Calculated properties

| formula | symmetry | system | theory | remark | result | lab value |
|---|---|---|---|---|---|---|
| orthorhombic K2FeC4O4 | Fddd | Rh dopant on a Fe site, site fraction 1/4 | HSE | - | theoretical widest gap near the Fermi level 2.778 eV; theoretical gap between filled and empty levels 0.000 eV; net spin moment of the cell 1 μB; largest spin moment on one atom 0.082 μB | - |
| monoclinic Sn3PtS7Se | Cm | - | HSE12s | - | theoretical widest gap near the Fermi level 1.744 eV; theoretical gap between filled and empty levels 1.744 eV | - |
| trigonal Zn3Se2Te | P3m1 | - | r²SCAN+D3(BJ) | - | theoretical widest gap near the Fermi level 1.011 eV; theoretical gap between filled and empty levels 1.011 eV | - |
| dolomite-type BaB2SnO6 | - | In dopant on a Sn site, site fraction 1/4 | r²SCAN | - | theoretical widest gap near the Fermi level 4.377 eV; theoretical gap between filled and empty levels 0.000 eV | - |
| Ag2In2SeTe3 | C2 | Sb substituting for Te (site 1 of 2), 1 in 12 | r²SCAN | - | theoretical widest gap near the Fermi level 0.368 eV; theoretical gap between filled and empty levels 0.000 eV | - |
| trigonal InSiTe3 | P-31m | Tl dopant on a Si site, 25% Tl doping | r²SCANh | doubtful: the run may have ended in a false, metastable or unconverged electronic or spin state | theoretical widest gap near the Fermi level 0.543 eV | - |
| alpha-zinc phosphide | - | Ga dopant on a Zn site (site 2 of 3), site fraction 1/24 | r²SCAN | - | theoretical widest gap near the Fermi level 0.254 eV; theoretical gap between filled and empty levels 0.000 eV | undoped Zn3P2 (tetragonal, P42/nmc): band gap = 1.5 eV (direct) |
| HgZn5Se3Te3 | Cm | - | HSE | - | theoretical widest gap near the Fermi level 1.395 eV; theoretical gap between filled and empty levels 1.395 eV | - |